DFT results

Q: What does r2SCAN+rVV10 give for one HF molecule in densified amorphous SiO2 (at one cell's bottleneck, in a ring of 10 Si and 10 O atoms, centred 2.1 Å from the nearest atom of the undisturbed glass, closest contact H to O 1.61 Å, at the transition state) (remark: the glass is a bond-switching model)?
A: The harmonic wavenumber ν̃ of the highest-frequency guest mode in a rigid glass matrix is 3500 cm⁻¹, the 2nd highest harmonic frequency from the guest-only partial Hessian is 790 cm⁻¹, the 3rd highest harmonic vibrational wavenumber of the guest in the rigid glass is 610 cm⁻¹, the guest harm. vib. freq. (4th highest, glass fixed) is 330 cm⁻¹ and the guest harm. vib. freq. (5th highest, glass fixed) is 190 cm⁻¹.

Task: estimate the DFT (PBEsol) result for the Σ57 STGB with boundary plane (558) and tilt axis [1-10] in bcc tungsten (remark: not checked against measurements).
Answer: work of separation (W_sep) 5.66 J/m2